Simulation summary

MoAg (space group R-3m); MACE-MPA-0 (machine-learned potential); bulk modulus 149 GPa
Bi2TaOsO8 (space group I-4); PBE; ΔHf -1.5 eV atom⁻¹
Lu2ScAlO6 (space group P4/mmm); PBEsol; C13 88.94 GPa; C33 397.9 GPa; C44 82.81 GPa; Voigt-Reuss-Hill Poisson ratio ν_VRH 0.264; polycrystalline longitudinal sound velocity 6.595 km/s; polycrystalline transverse sound velocity 3.733 km/s
PtTe2, 2D form; r2SCAN; electron band mass 0.38 m_0